Simulation summary

crystal, symmetry, case, method, mean density of states in a window of roughly ±0.2 eV centred on EF [states/eV per atom]
orthorhombic IrPdGe2, Pmn21, -, LDA, 0.192
VPd2Cu, -, "thin (110)-oriented layer, thickness t ≈ 8 Å", PBEsol, 0.915